Compound; Space group; Case; Method; Remark; Result
V_O near the SiO2/4H-SiC interface, polar (0001) and (000-1) faces; -; 3.5 Å into the amorphous SiO2 from interface 1, the Si face, (0001), of 4H-SiC against SiO2, total charge 0, reaction: Si-Si + NH3 → Si-NH2 + H-Si; DFT (r2SCAN); "one path at one site in one model; the bonds that change differ from those named; not checked against measurements"; reaction energy (final less initial state) -0.42 eV
gas-phase ligand exchange Ru(acac)2(CO)2 + AlCl3 → Ru(acac)Cl(CO)2 + Al(acac)Cl2; -; acac: acetylacetonate; transition-state theory with Eckart tunneling on ωB97M-V//ωB97X-D3(BJ) (ωB97X-V for some structures); "not checked against measurements; in ωB97M-V at 300 °C it's limited by collisions, so only an upper bound; overstated, as the saddle lies below the reactants"; "log10 of the reaction probability per collision (100 °C, high-pressure limit) 0.0; log10 of the reaction probability per collision (200 °C, high-pressure limit) 0.0; log10 of the reaction probability per collision (300 °C, high-pressure limit) 0.0; log10 of the reaction probability per collision (400 °C, high-pressure limit) 0.0"
ZrCp(NMe2)3 adsorbed on hydroxylated monoclinic ZrO2(-111), with 4.5 bridging OH per nm²; -; coverage 0.75 per nm², intact; rev-vdW-DF2//r²SCAN+rVV10; "not checked against measurements; partly dissociated, with a bond stretched by over 18%; a bond of the surface opens"; adsorption energy (negative if bound) -1.32 eV
AlN(10-10), with one F on each top Al and one H on each top N; -; etch step *NH + HI(g) → I (on 1 Al) + *NH-H (HI splitting its H-I bond), 0.93 nm² cell; r²SCAN+rVV10; not checked against measurements; "activation barrier (from the adsorbed state) 2.44 eV; transition-state energy (relative to the separated reactants) 2.01 eV; reverse barrier 0.17 eV; overall barrier (largest rise from any state to a later one) 2.44 eV"
argutite (germanium(IV) oxide); -; germanium-site technetium, charge +2, spin 1/2, about D2h symmetry, nucleus: Ge with 6 O at 1.85 to 1.99 Å, 3.5 Å from the atom with the most spin, mean of 4 alike; PBEsol on HSE06 geometries; the sign means little, as η is near 1; quadrupole coupling eQVzz/h of ⁷³Ge -18.5 MHz
α-cristobalite SiO2(101) with 4.9 single silanols per nm²; -; reaction O-H* + Ni(EtCp)2 → O-Ni(EtCp)* + EtCpH (first ligand exchange), 1.63 nm² cell; transition-state theory on r²SCAN+rVV10; "this method missed its lab check on barriers; a higher saddle may lie on the way; the products lie above the transition state"; "log10 of the rate constant of crossing the barrier in s⁻¹ (from the adsorbed state, 100 °C) 1.7; log10 of the rate constant of crossing the barrier in s⁻¹ (from the adsorbed state, 200 °C) 3.9; log10 of the rate constant of crossing the barrier in s⁻¹ (from the adsorbed state, 300 °C) 5.4; log10 of the rate constant of crossing the barrier in s⁻¹ (from the adsorbed state, 400 °C) 6.4"
S/Al(100) with 9.4 S atoms nm⁻² adsorbed on the originally clean surface; -; removal of one surface atom as Al(g), 1.27 nm² cell; rev-vdW-DF2//r²SCAN+rVV10; "not checked against measurements; a rebuilt layer, which a real surface needn't reach; an upper bound"; removal energy (at the easiest site found, with any ligands taken from the surface) 3.34 eV
near-interface Si vacancy in HfO2/Si(001); -; 3.1 Å into the Si from interface 1, the upper (001) face of Si against HfO2; DFT (r2SCAN); "one site in one model; shallow levels aren't counted; includes a wider rearrangement of the stack; the carrier is trapped on other atoms nearby; its rebonding leaves an atom further out short of a bond"; "stable charge with the Fermi level at the VBM of Si 2 e; stable charge with the Fermi level at the CBM of Si 0.00 e"
bixbyite diindium trioxide; -; gallium–molybdenum defect pair (Ga_In–Mo_In), charge +1, spin 1, on the In site with 6 O at a mean 2.18 Å and the In site with 6 O at a mean 2.19 Å, about C1 symmetry, nucleus: O with 1 Mo at 2.00 Å, 1 Ga at 2.24 Å and 2 In at 2.24 to 2.27 Å, 2.0 Å from the atom with the most spin; r²SCAN on HSE06 geometries; the sign means little, as η is near 1; quadrupole coupling eQVzz/h of ¹⁷O 2.60 MHz
IrSi; Pnma; Ar migration by the interstitial mechanism, on the way Ar takes a site of Si and pushes that atom out, at the highest saddle for diffusion in three dimensions, Ar next to 5 Ir and 4 Si, host Si/Ir displaced off the lattice sites; DFT (r2SCAN); -; "vibrational energy ħω of Ar in the fixed host (lowest of three modes) 23 meV; vibrational energy ħω of Ar in the fixed host (middle of three modes) 26 meV; vibrational energy ħω of Ar in the fixed host (highest of three modes) 40 meV"
intermediate 2 of the Si(GeH3)(SiH3)(OH)-GeH3 + HF2⁻ reaction in water (Si–Ge scission, cluster model of SiGe); -; "3 further explicit waters, etchant at 1 mol/L, associative path; at this point: with the bond broken and a new group on the center"; ωB97M-V/SMD//B3LYP-D4; -; "Si-Ge Wiberg bond order (bond to the leaving group) 0.14; intrinsic atomic orbital charge on the central Si 1.09 e; intrinsic atomic orbital charge on the leaving Ge -0.30 e; Si-F Wiberg bond order (new bond) 0.55"
ZrSiO4 (zirconium(IV) silicate); I4_1/amd, no. 141; titanium interstitial defect; r²SCAN with HSE06 band edges; "a lower state may be missing; less sure for a partly filled d or f shell; the host's gap may be too narrow"; "transition level above valence band (+2/+1) 4.45 eV; transition level below conduction band (+2/+1) 2.00 eV; transition level above valence band (+1/0) 5.36 eV; transition level below conduction band (+1/0) 1.09 eV"
hexagonal La2O3; P-3m1; Co on La's site, net spin 3 μB at charge -1 and 2 μB at charge -2, in a metastable form at charge -1; r²SCAN + one-dimensional multiphonon theory with HSE06 coupling; "it has rearranged away from the named sites; a real capture probably passes through an excited state; the host also self-traps holes; other routes probably dominate; such values missed their lab check badly, and real capture can be far faster"; direct multiphonon capture cross-section at 300 K (hole capture at charge -2) 6.4e-20 cm²
chlorine loss from adsorbed TiCl4 (TiCl4* → TiCl3* + Cl*) on the Si-terminated C54-TiSi2(111) slab carrying 3.7 preadsorbed N(CH3)2/nm²; -; 1.36 nm² cell; rev-vdW-DF2; "the surface itself rearranges; the layer rearranges into a higher form than its reference, and a lower one may exist"; "Ti-Cl distance in the transition state (breaking bond) 3.52 Å; magnitude of the transition state's imaginary frequency (rigid slab) 43 cm-1; net Bader charge on the adsorbate in the transition state -0.89 e; zero-point correction to the forward barrier 0.00 eV"
pristine Ru(0001); -; ordered monolayer of the alcohol C10H5F17O (R-OH → RO* + ½ H2, R = 1H,1H,2H,2H-perfluorodecyl), 2.65 molecules per nm², 1 per cell; rev-vdW-DF2; not checked against measurements; "reaction energy per molecule (from the uncoated surface and the gas, negative if favourable) -1.49 eV; reaction energy per area (from the uncoated surface and the gas, negative if favourable) -3.9 eV/nm²; work function of the uncoated surface 5.35 eV"
monoclinic HfO2(-111), OH-terminated with 2.3 terminal and 2.3 bridging groups per nm², where F substitutes for OH at 3.1 per nm²; -; recoil ejection of F from the surface, kick along the outward normal to the F atom, which has 2 F-Hf bonds to the surface and lies 0.81 Å below the highest atom, 1.31 nm² cell at 0 K; r²SCAN molecular dynamics; "not checked against measurements; it probably comes clear as an ion, and the cost of making it neutral is counted"; "threshold recoil energy 7.79 eV; ratio of the threshold recoil energy to the frozen-atom removal energy 1.11"
3C-carborundum; -; carbon–carbon defect pair (C_Si–C_Si), 3C polytype, charge +1, spin 1/2, about Cs symmetry, nucleus: C with 4 C at 1.57 to 1.67 Å, part of the defect, 1.57 Å from the atom with the most spin; PBEsol on HSE06 geometries; -; "isotropic ¹³C hyperfine coupling a -17.4 MHz; axial ¹³C hyperfine coupling b (A∥ = a + 2b) 0.86 MHz; net spin on the atom (in its Voronoi cell) 0.001 electrons"
β-Si3N4(0001) terminated with 6.0 NH2 and 6.0 NH groups per nm²; -; "reaction Al-N-H* + AlCl3 → Al-N-AlCl2* + HCl (next cycle's ligand exchange; following N-H* + AlMe3 → N-AlMe2* + CH4 and then N-AlMe2* + NH3 → N-AlMe(NH2)* + CH4 and then N-AlMe(NH2)* + NH3 → N-Al(NH2)2* + CH4; the grafted Al is bonded to one N and two NH2 of the surface), 1.50 nm² cell"; HSE06-D3(BJ)//r²SCAN+rVV10; not checked against measurements; "adsorption energy before reaction (negative if bound) -2.89 eV; reaction energy (from the separated reactants to the separated products) -1.14 eV; reaction energy (from the separated reactants to the adsorbed products, before desorption) -2.05 eV; desorption energy of the gaseous product 0.91 eV"
the gas-phase protolysis YCl3 + N2H4 → Y(NH2NH)Cl2 + HCl; -; -; ωB97X-D3(BJ); -; "Y-Cl distance (reacting bond in the first reactant) 2.43 Å; Y-Cl Mayer bond order (reacting bond in the first reactant) 1.02; Hirshfeld charge on the Y in the first reactant 0.87 e; H-N distance (reacting bond in the second reactant) 1.02 Å; H-N Mayer bond order (reacting bond in the second reactant) 0.99"
bare zinc-blende ZnS(110); -; reacted SiCl4 (split into Cl3Si (on S and Zn) and Cl (on Zn)), coverage 0.82 per nm²; r²SCAN on r²SCAN+rVV10 geometries; other products may be lower; shift of the vacuum level by the adsorbate (relative to the adsorbate-free surface) 0.33 eV
a-InGaZnO (In:Ga:Zn = 3:1:1); -; "In atom (bonded to 5 O; 2.97 Å from the defect) at interstitial H (charge -1; as H on metal; nearest metals Zn at 1.6 Å, In at 1.9 Å, In at 3.0 Å, In at 3.4 Å and In at 3.5 Å)"; DFT (r2SCAN); "not checked against measurements; a learned potential made the glass; usually not the lowest form at this charge; without the cell's charged background, about 0.2 eV higher per unit of positive charge; with the core hole its sign may differ"; "initial-state In 1s binding-energy shift (relative to its element's mean in the defect-free film) -0.01 eV; initial-state In 1s binding-energy shift (relative to the same atom without the defect) 0.07 eV"
In2O3 (Ia-3) doped with bromine to 9.5×10²⁰ cm⁻³ (2.08% of the oxygen sites); -; periodic array of neutral dopants, at the undoped r2SCAN lattice, no spin-orbit coupling; HSE06 on r²SCAN geometries; not checked against measurements; "band velocity relative to the undoped band's (corrected for the array's band folding, at the Fermi surface) 1.01; spectral weight kept by the unfolded band (at the Fermi surface) 97 %; share of the band on Br (at the Fermi surface) 1.1 %; share of the band on the replaced atom before doping (at the Fermi surface) 1.0 %"
I-doped CdTe (F-43m, 4.5×10²⁰ cm⁻³, 3.12% of Te sites substituted); -; periodic array of neutral dopants, at the undoped r2SCAN+rVV10 lattice, no spin-orbit coupling; DFT (r2SCAN); "the same calculation in HSE06 missed its lab check; the sampled k-points may miss some valleys"; "Fermi level above the valence band edge 2.202 eV; rise of the absorption edge 1.100 eV; optical effective mass of the electrons 0.364 m_e; unscreened plasma energy 1.31 eV"
amorphous Si2N2O surface with NH2, OH and NH densities of 1.7, 3.4 and 3.4 nm⁻², respectively; -; C atom (bonded to H, O and C, and to N of the surface) of intact adsorbed MeCHO, coverage 0.85 per nm²; HSE06 ΔSCF on r²SCAN+rVV10 geometries; "its lab check passed, but had no case like this; one small patch, and a learned potential made the glass; the surface is metastable, as it has a lower form; at best metastable, as a reacted form is lower"; core-level C 1s binding energy (from the vacuum level of the adsorbate-free surface, calibrated to one measured line) 292.78 eV